ordered Hf₀.₄Zr₀.₆O₂ (R-3m), +3% (0001) biaxial strain by GGA-PBEsol → computed band gap 3.37 eV
HfZrTi4N6 (P3m1) by HSE → computed band gap 0.00 eV
cubic perovskite BiAlO₃ (Pm-3m), 5 GPa by GGA-PBE → computed band gap 1.61 eV
Sn3Ge3Si2 (P3m1) by HSE (remark: doubtful: the step to a band edge, which was taken from another method's bands, may not hold here) → computed band gap 0.33 eV
Nb₄CN₃ (P-3m1) by GGA-PBEsol → computed band gap 0.00 eV
WMo2Pt6 (C2/m) by LDA → computed band gap 0.00 eV
indium chromium oxide (InCrO₃) (Pna2₁), spin-unpolarized by GGA-PBE → computed band gap 0.00 eV
Ba₈Sb₄OH₂ (I4/mmm), -1.2% (001) biaxial strain by RPBE → computed band gap 0.82 eV